## single Cu adatom at a square-microfacet (A-type) step on the Ti(0001) surface
GGA-PBEsol results
first-neighbour Ti distance at the step foot: 2.52 Å
unsigned Hirshfeld atomic spin moment at the foot of the step: 0.01 μ_B